We ran HISS on a Si vacancy near the interface of SiO2 on 4H-SiC(1-100) (2.1 Å into the 4H-SiC from interface 2, at a site bonded to 4 C) (remark: one site in one model; the same calculation in HSE06 missed its lab check) and found that its position of the -2/-3 charge transition level relative to the valence-band maximum of 4H-SiC is 3.65 eV.